Computed values

CuInO<sub>6</sub>Sn<sub>2</sub> (space group R3), -4.5% uniaxial strain along [0001]
functional: DFT-HSE06
remark: doubtful
theoretical bandgap energy: 0.42 eV

CoAg2Cu (space group P4/mmm)
functional: DFT (LDA)
theoretical bandgap energy: 0.00 eV

SSb<sub>3</sub>Se (space group Cmcm)
functional: r2SCAN+D3(BJ)
theoretical bandgap energy: 0.00 eV

C<sub>4</sub>Cl<sub>3</sub>CoO<sub>4</sub>Si (space group R3), at 4.5 GPa
functional: HSE06+D3
theoretical bandgap energy: 5.25 eV

AgAuGeO<sub>2</sub> (space group C2/c)
functional: DFT-PBEsol
theoretical bandgap energy: 0.75 eV

Cr<sub>6</sub>Hf<sub>5</sub>Ti<sub>3</sub> (space group Pm)
functional: DFT-HSE06
theoretical bandgap energy: 0.00 eV

Ag<sub>7</sub>Cd (space group Fm-3m), on the lattice of Ag7In
functional: DFT-HSE06
theoretical bandgap energy: 0.00 eV

AlIn<sub>3</sub>P<sub>2</sub>Sb<sub>2</sub> (space group P3m1), -1% biaxial strain in the (10-10) plane
functional: DFT-r2SCAN
theoretical bandgap energy: 0.00 eV

TlAs2 (space group P6/mmm)
functional: DFT (LDA)
theoretical bandgap energy: 0.00 eV

CO<sub>2</sub>-III, at 0.5 GPa
functional: HSE06+D3
theoretical bandgap energy: 8.37 eV

Al<sub>3</sub>As<sub>3</sub>Ga<sub>3</sub>PSb<sub>2</sub> (space group Cm)
functional: PBEsol0
theoretical bandgap energy: 2.13 eV

BrClH<sub>2</sub>O<sub>2</sub>PbSr (space group P3m1)
functional: GLLB-SC
theoretical bandgap energy: 5.44 eV

AlMnO<sub>6</sub>Sc<sub>2</sub> (space group R3)
functional: DFT-HSE06
theoretical bandgap energy: 0.00 eV

As<sub>3</sub>Na<sub>2</sub>Pb<sub>4</sub>Rb<sub>2</sub>Sb (space group Cm)
functional: DFT-HSE06
theoretical bandgap energy: 0.61 eV

Ni2SiO4 (space group Fd-3m)
functional: revM06
theoretical bandgap energy: 7.40 eV

Ag<sub>5</sub>SrY<sub>4</sub> (space group P4/mmm)
functional: DFT-HSE06
theoretical bandgap energy: 0.00 eV